compound & symmetry & case & theory & remark & net magnetic moment μ [μ_B/atom] \\
\hline
Sc2MnAgC & P4/mmm & - & SOGGA & not the ground state & 0.3 \\
SnCe & #141 & - & WC & - & 0.3 \\
PtNi3La4O10 & #2 & biaxially strained by -1% in the (001) plane & DFT (r2SCAN) & - & 0.2 \\
NiCu & Pm-3m & on the lattice of IrCu & HSEsol & - & 0.4 \\